First-principles data

At the ωB97X-D3(BJ) level, gaseous CF2Cl⁺ (singlet, cation of: chlorodifluoromethyl radical) shows a harmonic vibrational frequency of mode 1 of 6 (ascending order) of 427 1/cm, a harmonic vibrational frequency of mode 2 of 6 (ascending order) of 526 1/cm, a harmonic vibrational frequency of mode 3 of 6 (ascending order) of 700 1/cm, a harmonic vibrational frequency of mode 4 of 6 (ascending order) of 842 1/cm, a harmonic vibrational frequency of mode 5 of 6 (ascending order) of 1454 1/cm and a harmonic vibrational frequency of mode 6 of 6 (ascending order) of 1562 1/cm.